Computed values

trigonal MoSTe (space group #164), Bi<sub>Te</sub> defect, 1/8 substitution | PBE+D3(BJ) | substitutional energy: 1.0 eV
orthorhombic HfZrN<sub>2</sub> (hafnium zirconium nitride) (space group #59) | GGA-PBEsol | E<sub>form</sub>: -1.9 eV/atom
indium(III) nitride, (10-10) surface, film thickness 6.2 Å | GGA-PBE | surface formation energy: 1.1 J m⁻²
tetragonal Cd<sub>2</sub>ZnSe<sub>3</sub> (cadmium zinc selenide) (space group #119), (100) surface, film thickness 8.5 Å | PBE+D3(BJ) | electron affinity (EA): 4.1 eV